Computed values

SrCu₂O₃ (space group Pmmn), at 10 GPa; HSE; DOS near EF (about ±0.4 eV): 0.197 states/eV per atom
NbRu₃ (space group I4/mmm); r²SCAN; DOS near EF (about ±0.2 eV): 1.009 states/eV per atom; Fermi velocity averaged over the Fermi surface: 4.618 10⁵ m/s
AuGaSe₂ (space group C2/m), at the lattice parameters of AuAlSe₂; rev-vdW-DF2; DOS near EF (about ±0.2 eV): 0.086 states/eV per atom
CsMnFeCl₆ (space group P312); SOGGA (remark: not the ground state; doubtful: the smearing may have much effect on the result); maximum site-projected spin moment: 4.326 μ_B